Within LAK on r2SCAN geometries, an O atom (neighbours Ga at 1.86 Å (which has 3 O), Ga at 1.87 Å (4 O), Zn at 1.95 Å (5 O); 3.17 Å from the defect) at an O vacancy (charge +1; the missing O was bonded to 1 In, 1 Ga and 1 Zn; nearest metals Ga at 2.1 Å, In at 2.1 Å, Zn at 2.5 Å, Zn at 3.2 Å and Ga at 3.4 Å) in amorphous InGaZnO_x (In/Ga/Zn molar ratio 1/3/6) (remark: not checked against measurements; a learned potential made the glass; this form is never the stable one in HSE06) is found to have a ¹⁷O isotropic hyperfine coupling constant of -57.7 MHz, a smallest-magnitude principal value of the ¹⁷O hyperfine tensor of -50.9 MHz, a ¹⁷O HFC tensor principal value of intermediate magnitude of -51.0 MHz and a ¹⁷O hyperfine principal value (largest in magnitude) of -71.1 MHz.

Within r2SCAN, an O atom (neighbours Ga at 1.83 Å (which has 4 O), Ga at 1.90 Å (3 O), Ga at 1.94 Å (5 O); 2.32 Å from the defect) at an O vacancy holding two H (charge +1; as H2; the missing O was bonded to 4 Ga; nearest metals Ga at 1.9 Å, Ga at 2.2 Å, Ga at 2.3 Å, Ga at 2.3 Å and Ga at 3.3 Å) in indium gallium oxide (amorphous, 1 In per 2 Ga) (remark: not checked against measurements; a learned potential made the glass; this form is never the stable one in HSE06) is found to have a ¹⁷O isotropic hyperfine coupling constant of -38.1 MHz, a smallest-magnitude principal value of the ¹⁷O hyperfine tensor of -26.5 MHz, a ¹⁷O HFC tensor principal value of intermediate magnitude of -26.6 MHz and a ¹⁷O hyperfine principal value (largest in magnitude) of -61.0 MHz.